Calculated properties

Calculations on ErO4Ru in P2_1/c (bands: r2scan) with constrained RPA (on r2SCAN's bands without spin) yield a repulsion U in the frontier d bands by constrained RPA of 2.2 eV, a Hund's coupling J in the frontier d bands by constrained RPA of 0.24 eV, a ratio U/W of the frontier d bands by constrained RPA of 1.11 and a ratio of the cost of moving an electron between two ions to its orbitals' spread by hopping of 1.33.
With constrained RPA (on r2SCAN's bands without spin), we obtain for Li2O6RuV in Pc (bands: r2scan) a repulsion U in the frontier d bands by constrained RPA of 1.8 eV, a Hund's coupling J in the frontier d bands by constrained RPA of 0.20 eV, a ratio U/W of the frontier d bands by constrained RPA of 0.78 and a ratio of the cost of moving an electron between two ions to its orbitals' spread by hopping of 1.04.